monoclinic HfO2 in P21/c, Cu_i–S_O complex, charge state +1, at the O site coordinated by 3 Hf at 2.04–2.14 Å / r2SCAN (remark: such values missed their lab check, which had only other elements; the frozen core may make Hf's shifts 10 to 20% too large) / initial-state Hf 4f binding-energy shift from the perfect crystal (one atom 2.3 Å from the defect's centre) 0.14 eV / initial-state Hf 4f binding-energy shift from the perfect crystal (one atom 2.4 Å from the defect's centre) 0.13 eV / initial-state Hf 4f binding-energy shift from the perfect crystal (one atom 2.5 Å from the defect's centre) 0.41 eV / initial-state Hf 4f binding-energy shift from the perfect crystal (one atom 3.6 Å from the defect's centre) 0.20 eV / initial-state Hf 4f binding-energy shift from the perfect crystal (one atom 4.0 Å from the defect's centre) 0.32 eV
SiO2(101) (α-cristobalite, 4.9 single silanols/nm²), reaction O-GeF3* + H2O → O-GeF2(OH)* + HF (co-reactant's ligand exchange; following O-H* + GeF4 → O-GeF3* + HF; the grafted Ge is bonded to one O of the surface), cell area 1.63 nm² / r²SCAN+rVV10 (remark: this method missed its lab check on barriers; a higher saddle may lie on the way) / activation barrier (from the adsorbed state) 0.41 eV / transition-state energy (relative to the separated reactants) -0.46 eV / reverse barrier (from the adsorbed products) 0.30 eV / overall barrier (largest rise from any state to a later one, desorption included) 0.84 eV